Calculated properties

1. a-In-Ga-Zn-O (In:Ga:Zn = 5:1:3) containing an O_i defect, at a site where it rests at charge 0 as a peroxide ion, with O bonded to Ga at 1.92 Å, In at 2.46 Å, In at 2.61 Å, and O bonded to Zn at 2.11 Å, In at 2.15 Å: HISS (remark: a learned potential made the glass; not checked against measurements, and a related check on crystals missed; a single hole may be bound too weakly; one site in one model) effective electron correlation energy (U) -0.16 eV
2. Pca2₁ ZrO₂ with 12.5% Fe on cation sites, compensated by vacancies on 3.12% of O sites, stress-free, one quasi-random Zr28Fe4O62 cell, uniform polarization reversal with oxygen crossing the cation planes, through Pbcm: r²SCAN+rVV10 (remark: includes an atom's hop to another site; an electronic state is unsure) transition-state volume per cation 32.98 Å^3, computed energy gap (at the transition state) 1.65 eV
3. dried amorphous SiO₂ surface with strained, exposed Si and a free OH density of 1.4 nm⁻², C atom (bonded to 2 H and 2 C; C-C 1.53 Å; one of 2 alike) of intact adsorbed HexSH, coverage 0.69 per nm²: PBEsol ΔSCF on r²SCAN+rVV10 geometries (remark: its lab check passed, but had no case like this; one small patch, and a learned potential made the glass; the surface is metastable, as it has a lower form) C 1s BE (vs. E_vac of the adsorbate-free surface, one-point calibration to experiment) 290.78 eV
4. neon–cesium neutral-atom pair in isolation, lowest electronic state found, relative to the separate atoms: scalar-relativistic r²SCAN (remark: not checked against measurements; the basis may hold a barely bound electron too tightly) interatomic potential energy U(r) at r = 0.35 Å 2777.2 eV